First-principles data

GaGeTe in R-3m by MPB, on r2SCAN+rVV10 with the gap of HSE06 => minimum pitch between two waveguides at 1550 nm 1049 nm
ZnBe3Te4 in #121, temperature: 300, mass of: Zn, mass: 9.0 by Boltzmann equation in r2SCAN, with Zn's mass set to 9 => average lattice thermal conductivity at 300 K (BTE, r2SCAN) with the atomic mass of one element changed 40.43 W/(m K), largest eigenvalue of κ_lat (r2SCAN, phonon BTE, T = 300 K, one element's mass altered) 41.48 W/(m K), minimum over directions of the lattice thermal conductivity κl at 300 K from r2SCAN Boltzmann transport with mass substitution on one element 38.32 W/(m K), lattice thermal conductivity anisotropy κ_max/κ_min at 300 K with one element's mass changed (BTE, r2SCAN) 1.08, orientationally averaged lattice thermal conductivity κl at 300 K with monoisotopic elements and mass substitution on one species (Peierls–Boltzmann equation, r2SCAN) 56.90 W/(m K), mean phonon Γ/ω at 300 K (r2SCAN BTE, atomic mass of one species altered) 0.38 %
Bi7O5F11 in #5 by an independent-particle absorption spectrum (r2SCAN, shifted to HSE06's gap) => theoretical blueshift of the optical absorption onset from the electronic band gap 0.11 eV, birefringence value (Δn) at λ = 589 nm 0.093, real refractive index (589 nm) 2.03
Sc2TiPt3 in #71 by revTPSS => magnetic moment 0.00 μB per atom
γ-GaSe in R3m, (11-20) surface by r2SCAN+D4 => specific surface energy 0.83 J/m²
AgAlSiO4 in #161 by DFT (r2SCAN) => ion-clamped dielectric constant 2.27, lowest zone-centre optical mode frequency 31 cm-1, highest phonon frequency at Γ with the non-analytical term correction 1133 cm-1, average polar-mode frequency ⟨ω⟩ 210 cm-1
MnCo6Al5 in #65 by r2SCAN+DMFT at 600 K with a fixed double counting => change in resistivity ρ on lowering the assumed scattering rate from Γ to Γ/10 42 %, electronic contribution to the thermal conductivity of the paramagnetic phase at 600 K (DMFT) 10.3 W/(m K)
Ga2SiS in I-42d by DFT (r2SCAN) => ρ 3.85 g/cm3, decomposition energy (negative if stable) 51 meV/atom, crystal binding energy relative to isolated atoms 3.66 eV per atom